SnNbHf (001) (I4/mmm), thickness t = 22.7 Å by GGA-PBEsol -> workfunction 3.85 eV
Co3AuSn2, (10-10) film, about 11 Å thick (on the ordered crystal's own axes), with Si for the outermost Sn by GGA-PBEsol -> workfunction 4.81 eV